Computed values

* O6Rh3Sc in C2/m: r2SCAN average volume per atom 11.4 Å^3/atom
* Al2Be2Te5 in Imm2: r2SCAN high-frequency dielectric constant ε∞ (r2SCAN) 7.11
* SrO (strontium monoxide) in P63/mmc: the Bethe-Salpeter equation (on r2SCAN's bands) BSE binding energy of the lowest singlet exciton 0.653 eV, splitting between the lowest singlet and the lowest bright exciton 188 meV, total oscillator strength per unit volume of the lowest-energy bright exciton 1.76 per nm³, polarization-maximized oscillator strength of the lowest bright excitonic transition 5.3 per nm³, ΔEST 36.3 meV
* Ag3BO3-II in R-3c: r2SCAN total magnetic moment per atom 0.00 μB/atom